When Zr₄N [Pm3̄m] is calculated with PET-OMat-S (machine-learned potential), the bulk modulus is 129 GPa.
We ran DFT-PBEsol on Al5Ge [Cmmm] and found that its bulk modulus is 78 GPa.
We ran MACE-MPA-0 (machine-learned potential) on NiFe2ZnN [P4/mmm] and found that its bulk modulus is 159 GPa.
We ran PET-OMat-S (machine-learned potential) on La₃Al₂ [Immm] and found that its bulk modulus is 40 GPa.
When BaAuIn₃ [I4mm] is calculated with DFT-PBEsol, the bulk modulus is 53 GPa.
We ran DFT-PBEsol on GaAl₂B₂As₅ [R3m] and found that its bulk modulus is 86 GPa.
We ran DFT-PBEsol on LiSrAs [P4/nmm] and found that its bulk modulus is 43 GPa.
We ran PET-OMat-S (machine-learned potential) on Hf₂CrRh [P4/mmm] and found that its bulk modulus is 155 GPa.
When Fr2LuInI6 [Fm-3m] is calculated with DFT-PBEsol, the bulk modulus is 15 GPa.
We ran SevenNet-0 (machine-learned potential) on CdLaZnIn₂ [I4mm] and found that its bulk modulus is 56 GPa.
We ran DFT-PBEsol on CaMgPd2Zn [I-4m2] and found that its bulk modulus is 76 GPa.
When ZrIr₂Pt [P4/mmm] is calculated with HSE12s, the bulk modulus is 292 GPa.
When HfNi₂P₂ [P3̄m1] is calculated with DFT (r2SCAN), the bulk modulus is 177 GPa.
When Ta5MoN6 [P-6] is calculated with PET-OMAD-S (machine-learned potential), the bulk modulus is 301 GPa.
When Pt2Cu2AsPS4 [Cm] is calculated with PET-MAD-S 1.6 (machine-learned potential), the bulk modulus is 109 GPa.
When CdZn₇S₆Se₂ [P3m1] is calculated with Stillinger-Weber (force field), the bulk modulus is 81 GPa.
We ran PET-OMat-S (machine-learned potential) on Pd2AuAl [P4/mmm] and found that its bulk modulus is 146 GPa.
When CsGeSbI₆ [P312] is calculated with SevenNet-0 (machine-learned potential), the bulk modulus is 7 GPa.
We ran SevenNet-l3i5+D3(BJ) (machine-learned potential) on Sb₃AsO₄F₄ [P1] (remark: doubtful: it relaxed to a cell whose proportions differ from the given one's by over 8%) and found that its bulk modulus is 14 GPa.
When BeZn₂S₃ [R3m] is calculated with PET-OMat-S+D3(BJ) (machine-learned potential), the bulk modulus is 81 GPa.
When Pb₅Se₄Te [R3̄m] is calculated with DFT-PBEsol, the bulk modulus is 52 GPa.
When CsKPdICl₃ [Pm] is calculated with HISS, the bulk modulus is 11 GPa.
When YRuZn₂ [I4/mmm] is calculated with DFT-PBEsol, the bulk modulus is 121 GPa.
When Nb₃Au [P4/mmm] is calculated with DFT-PBEsol, the bulk modulus is 192 GPa.
When Lu₂Cl₃I₃ [P6̄] is calculated with DFT (r2SCAN), the bulk modulus is 10 GPa.
When Cs₂RbInI₄ [P2/m] is calculated with PET-OMat-S+D3(BJ) (machine-learned potential), the bulk modulus is 12 GPa.
We ran DFT-PBEsol on KSrIrH₆ [F4̄3m] and found that its bulk modulus is 37 GPa.
We ran DFT-PBEsol on BaMnRhP2 [I-4m2] and found that its bulk modulus is 94 GPa.
When SrPd2In [P63/mmc] is calculated with PET-OMat-S (machine-learned potential), the bulk modulus is 44 GPa.
We ran PET-OMat-S (machine-learned potential) on HfNbSn [I4mm] and found that its bulk modulus is 128 GPa.
We ran DFT-PBEsol on BiCuHfS₄ [Imma] and found that its bulk modulus is 76 GPa.
We ran MACE-MPA-0 (machine-learned potential) on Ru₂Cu₃ [I4/mmm] and found that its bulk modulus is 181 GPa.